DFT results

crystal	system	theory	remark	reaction energy into the product at the optimal site identified [eV]
otherwise clean Si(001)-2×1	reaction SiHCl2* → SiHCl* + Cl* (decomposition of an adsorbed fragment; the group's Cl moves to a surface Si atom that is three or more bonds from its site, and its Si atom bonds to a surface Si atom that is two bonds from its site) at the two atoms of one dimer (Si-SiHCl2 and Si-H), 2.36 nm² cell	r²SCAN+rVV10	not checked against measurements	-0.90